DFT results

diamond (carbon), nearest-neighbor Al_C–V_C pair, charge 0, spin 1/2, about Cs symmetry, nucleus: C with 3 C at 1.51 to 1.52 Å and 1 Al at 2.06 Å, 2.73 Å from the atom with the most spin, mean of 2 alike; DD-PBE0 on HSE06 geometries; isotropic ¹³C hyperfine coupling constant 58.9 MHz; anisotropic ¹³C HFC A_aniso (A∥ = A_iso + 2A_aniso) 21.3 MHz; atomic spin population (Voronoi partitioning) 0.188 electrons
4H-silicon carbide, nearest-neighbor S_C–Ti_Si pair, 4H polytype, charge 0, spin 1, on the quasi-cubic site of C and the quasi-cubic site of Si, about C3v symmetry, nucleus: C with 4 Si at 1.86 to 1.89 Å, 5.31 Å from the atom with the most spin, mean of 3 alike; HSE; isotropic ¹³C hyperfine coupling constant 3.75 MHz; anisotropic ¹³C HFC A_aniso (A∥ = A_iso + 2A_aniso) 0.39 MHz; atomic spin population (Voronoi partitioning) 0.008 electrons; s-orbital spin population in the atom's PAW sphere 0.001 electrons; p-orbital spin population in the atom's PAW sphere 0.003 electrons